Computed values

Formula  System  Theory  Remark  Result
otherwise hydrogen-covered silicon (110) surface  reaction SiH4(g) → SiH3* + H* (dissociative adsorption; SiH3 goes to the Ge atom and H to the Si atom) at two bonded surface atoms (bare Si and bare Ge), cell cross-section 1.25 nm² parallel to the surface  HSE06-D3(BJ)//r2SCAN+rVV10 with a CCSD(T) cluster correction  not checked against measurements  adsorption energy before reaction (negative if bound) -0.34 eV; reaction energy (from the separated reactants to the product) -2.12 eV
otherwise H-saturated Si(001)(2×1) containing rebonded SB steps  reaction GeCl2(g) → GeCl2* (addition to dangling bonds; the Ge atom bridges the two sites) at two neighbouring rebonded atoms at a step's foot (bare Si and bare Si), cell cross-section 4.73 nm² parallel to the surface  r2SCAN+rVV10  not checked against measurements; one of the step's bonds has already formed  adsorption energy before reaction (negative if bound) -2.56 eV
α-cristobalite SiO2(101) surface with 4.9 single silanols/nm²  etch step (*O)SiF3 + H2(g) → *OH + SiHF3(g) (H2 breaking the last Si-O back bond; once the site has reacted with 2 HF), computational cell spanning 1.63 nm² in the surface plane  rev-vdW-DF2//r2SCAN+rVV10  not checked against measurements  adsorption energy before reaction (negative if bound) -0.05 eV; reaction energy (from the separated reactants to the separated products) 1.05 eV; reaction energy (from the separated reactants to the adsorbed products, before desorption) 0.88 eV; desorption energy of the gaseous product 0.18 eV
H-covered Si(001)-2×1, with one C atom just under the site  reaction PH3(g) + H* → PH2* + H2(g) (exchange with a surface group; the two bonds swap partners) at a surface Si atom, cell cross-section 2.36 nm² parallel to the surface  ωB97M-V//r2SCAN+rVV10 with a CCSD(T) cluster correction  not checked against measurements  adsorption energy before reaction (negative if bound) -0.25 eV; reaction energy (from the separated reactants to the separated products) -0.21 eV; reaction energy (from the separated reactants to the adsorbed products, before desorption) -0.25 eV; desorption energy of the gaseous product 0.04 eV
bare monoclinic HfO2(-111)  etch step CHF3(g) → CF2 (near the surface, with no covalent bond to it) + F (on 1 Hf) + H (on 1 O) (CHF3 breaking its C-F bond), 1.31 nm² cell  rev-vdW-DF2//r2SCAN+rVV10  not checked against measurements  adsorption energy before reaction (negative if bound) -0.55 eV; reaction energy (from the separated reactants to the product) 0.35 eV
(0001) surface of β-Si3N4 covered by 6.0 NH2 and 6.0 NH per nm²  reaction N-AlMeCl* + NH3 → N-AlCl(NH2)* + CH4 (co-reactant's ligand exchange; following N-H* + AlMe2Cl → N-AlMeCl* + CH4; the grafted Al is bonded to one N and two NH2 of the surface), cell cross-section 1.50 nm² parallel to the surface  HSE06-D3(BJ)//r2SCAN+rVV10  not checked against measurements  adsorption energy before reaction (negative if bound) -0.39 eV; reaction energy (from the separated reactants to the separated products) -0.97 eV; reaction energy (from the separated reactants to the adsorbed products, before desorption) -1.15 eV; desorption energy of the gaseous product 0.18 eV
bare surface of noncrystalline InGaZnO4  etch step SF4(g) → F (on 1 Ga) + SF3 (on 1 O) (SF4 breaking its S-F bond), computational cell spanning 1.16 nm² in the surface plane  RPBE//r2SCAN+rVV10  not checked against measurements; one patch of a glass that a learned potential made  adsorption energy before reaction (negative if bound) 0.06 eV; reaction energy (from the separated reactants to the product) -0.77 eV
H-terminated GaN(0001)  reaction NH2(g) + H* → NH3(g) (abstraction by a radical) at a surface Ga atom, 0.75 ML H coverage, 1.05 nm² surface cell  rev-vdW-DF2//r2SCAN+rVV10  not checked against measurements  adsorption energy before reaction (negative if bound) -1.74 eV; reaction energy (from the separated reactants to the separated products) -1.44 eV; reaction energy (from the separated reactants to the adsorbed products, before desorption) -3.17 eV; desorption energy of the gaseous product 1.73 eV
amorphous AlOF  ligand transfer F* + Al(CH3)3 → CH3* + AlF(CH3)2, which hands CH3 to a top Al atom (originally bonded to 4 F and 2 O), 1.39 nm² cell  r2SCAN+rVV10  not checked against measurements; one site of one small amorphous model; the starting site has a lower form  adsorption energy before reaction (negative if bound) -1.53 eV; reaction energy (from the separated reactants to the separated products) 0.18 eV
MoO3(010) (α phase, bare surface)  ligand transfer O* + SO2Cl2 → O-SO2Cl* + Cl*, which hands Cl to a top Mo atom (originally bonded to 6 O), simulation cell with a 1.29 nm² cross-section parallel to the surface  ωB97M-V//r2SCAN+rVV10  not checked against measurements; the slab may be too thin  adsorption energy before reaction (negative if bound) -0.41 eV; reaction energy (from the separated reactants to the product) 0.58 eV
Si0.25Ge0.75(001)-(2×1), clean surface  reaction BH3(g) → BH2* + H* (dissociative adsorption) at the two atoms of one dimer (bare Si and bare Si), cell cross-section 2.51 nm² parallel to the surface  HSE06-D3(BJ)//r2SCAN+rVV10  not checked against measurements; one random arrangement of the alloy  adsorption energy before reaction (negative if bound) -2.12 eV; reaction energy (from the separated reactants to the product) -2.02 eV
otherwise H-covered Ge(110)  reaction H2S(g) → SH* + H* (dissociative adsorption) at two bonded surface atoms (bare Ge and bare Ge), 1.36 nm² cell  RPBE//r2SCAN+rVV10  not checked against measurements  adsorption energy before reaction (negative if bound) -0.11 eV; reaction energy (from the separated reactants to the product) -1.03 eV
hydroxylated bixbyite In2O3(111), with 3.4 bridging OH per nm²  reaction O-GaMe2* + H2O → O-GaMe(OH)* + CH4 (co-reactant's ligand exchange; following O-H* + GaMe3 → O-GaMe2* + CH4; the grafted Ga is bonded to one O and one OH of the surface), 1.78 nm² cell  r2SCAN+rVV10  not checked against measurements  adsorption energy before reaction (negative if bound) -1.14 eV; reaction energy (from the separated reactants to the separated products) -0.21 eV; reaction energy (from the separated reactants to the separated products, at the best site found) -1.14 eV; reaction energy (from the separated reactants to the adsorbed products, before desorption) -0.45 eV; desorption energy of the gaseous product 0.24 eV
hydroxylated (0001) surface of α-Al2O3 with a bridging OH density of 15.3 nm⁻²  reaction O-H* + HfBr4 → O-HfBr3* + HBr (first ligand exchange), cell cross-section 1.37 nm² parallel to the surface  HSE06-D3(BJ)//r2SCAN+rVV10  not checked against measurements  adsorption energy before reaction (negative if bound) -3.15 eV; reaction energy (from the separated reactants to the separated products) -1.96 eV; reaction energy (from the separated reactants to the separated products, at the best site found) -2.26 eV; reaction energy (from the separated reactants to the adsorbed products, before desorption) -2.49 eV; desorption energy of the gaseous product 0.53 eV
clean ZnO(10-10) surface (wurtzite, B4)  reaction Hf(NMe2)4 → Hf(NMe2)3* + NMe2* (dissociative adsorption), cell cross-section 1.34 nm² parallel to the surface  RPBE//r2SCAN+rVV10  not checked against measurements  adsorption energy before reaction (negative if bound) -0.39 eV; reaction energy (from the separated reactants to the product) -0.64 eV
monolayer MoS2, with one top S in 16 missing  etch step CHF3(g) → CHF2 (on 1 S) + F (on 2 Mo) (CHF3 breaking its C-F bond), simulation cell with a 1.40 nm² cross-section parallel to the surface  HSE06-D3(BJ)//r2SCAN+rVV10  not checked against measurements  adsorption energy before reaction (negative if bound) -0.23 eV; reaction energy (from the separated reactants to the product) 1.07 eV